Simulation summary

bare Pt(111), MoCl5 adsorbed on a full inhibitor layer of butylphosphonic acid (bound by BuPO3H2 → PC4H10O3* + ½ H2; 4.8 per nm²), 1.67 nm² cell; r2SCAN+rVV10; shortest distance from the molecule's Cl to an inhibitor's H 2.06 Å; shortest distance from the molecule's Mo to an inhibitor's O 2.08 Å; elevation of the precursor's Mo above the highest non-hydrogen atom of the undisturbed layer 1.8 Å; net charge of the adsorbed molecule by Bader charge analysis -0.05 e